Compound  Space group  System  Theory  Remark  Result
AgCu3  -  (110)-oriented film, film thickness ~8 Å, {100}-oriented with respect to the parent cubic axes  SOGGA  doubtful  density of states within about 0.2 eV of the Fermi energy 0.360 states/eV per atom
Ag5AlCo2  P4mm  -  MACE-MPA-0 (machine-learned potential)  -  ΔHf 0.11 eV/atom